DFT results

| Formula | Symmetry | System | Theory | Calculated electronic band gap [eV] |
|---|---|---|---|---|
| ordered In0.5GaAl0.5Se3 | C2/c | - | hybrid DFT (HSE06) | 1.1 |
| Ir2Co | - | (110)-cut slab, ~9 Å thick ({100} of the parent cubic lattice), outermost Co replaced by Fe | DFT (r2SCAN) | 0.0 |